First-principles data

Formula, Symmetry, System, Functional, Remark, γ_surf [J m⁻²], measured
(1 1 0) L10 NiPt surface, -, slab thickness = 5.7 Å, MEAM (force field), -, 2.18, -
(11-20) B2AsSb surface, #160, slab thickness = 3.5 Å, r2SCAN, doubtful: it includes the strain energy of another functional's geometry, 0.93, -
TiO2-II, Pbcn, "(001) surface, 4.9 Å film", rigid-ion Morse (force field), -, 1.55, "TiO2 (rutile, P42/mnm): mean surface energy = 2.2 J/m² (anhydrous surface)"
lutetium oxide (Lu2O3), #164, "(0001) surface, slab thickness = 11.3 Å", SevenNet-l3i5 (machine-learned potential), -, 0.76, -